compound  space group  functional  density of states within about 0.2 eV of the Fermi level [states/eV per atom]
hexagonal PdPt₂CoGe₂  P6̄m2  LDA  0.551
monoclinic P₂Te₃  C2/m  r2SCAN  0.087